an independent-particle absorption spectrum (r2SCAN+rVV10, shifted to HSE06's gap) run on Cu4LiB10C10N10I5 (#1), gap: HSE06, wavelength: 589, thickness: 500 finished: birefringence Δn at 589 nm = 0.441
an independent-particle absorption spectrum (r2SCAN, shifted to HSE06's gap) run on Nb2CdTl4O8 (#81) finished: birefringence Δn at 589 nm = 0.151